PET-OMAD-S (machine-learned potential) run on PdCuAl₂ (Fm3̄m) finished: shear modulus (Hill average) = 30.12 GPa, Young's modulus (Hill average) = 84.20 GPa, elastic constant C11 = 144.6 GPa, elastic constant C12 = 133.2 GPa, elastic constant C44 = 75.42 GPa, Poisson's ratio (Hill average) = 0.398
PET-OMat-S (machine-learned potential) run on CdZn₂S₂Se (Imm2) finished: volume = 23.2 Å³/atom
DFT-PBEsol run on Zr4GeSn3 (P-43m) finished: calculated band gap = 0.00 eV
PET-OMat-S (machine-learned potential) run on Na2Ca2PAs (P4mm) (remark: without LO-TO splitting) finished: highest zone-center phonon = 246 cm-1